Calculated properties

With r²SCAN+SOC, we obtain for antimony substituting for arsenic (site 2 of 2) in rhombohedral Y8GeAs4S3 (No. 166) (1 of 8 replaced) a DOS near EF (about ±0.4 eV) of 0.228 states/eV per atom. With r2SCAN meta-GGA, we obtain for rhombohedral Zr2Mo2C3(11-20) surface (No. 160) (6.3 Å thick film) a DOS near EF (about ±0.2 eV) of 0.621 states/eV per atom. Calculations on a 2D sheet of MnS2 with PBEsol+SOC yield an E_vac − EF of 5.77 eV. With r²SCAN+SOC, we obtain for orthorhombic HfRuSi(010) surface (No. 62) (8.1 Å thick film) a surface energy per unit area of 2.68 J/m2.